Calculated properties

formula & space group & system & theory & remark & result \\
\hline
TiN & Fm-3m & freestanding [111]-oriented nanowire, 0.63 nm in diameter,, 24 atoms/cell, cell formula Ti$_{12}$N$_{12}$ & RPBE on rescaled r²SCAN geometries & not checked against measurements & energy ΔE above the bulk crystalline phase (T = 0 K) 0.965 eV/atom; excess energy normalized by the nominal surface area at 0 K 2.51 J/m2 \\
gaseous InEt2Cl & - & name: chlorodiethylindium & ωB97M-V//ωB97X-D3(BJ) & - & weight of C-centered 2p orbitals in the vertical-ionization hole orbital 68 %; weight of H-centered 1s orbitals in the vertical-ionization hole orbital 11 %; weight of In-centered 5p orbitals in the vertical-ionization hole orbital 8 %; weight of Cl-centered 3p orbitals in the vertical-ionization hole orbital 7 %; rms radius of the orbital vacated by ionization without geometry relaxation 2.4 angstrom \\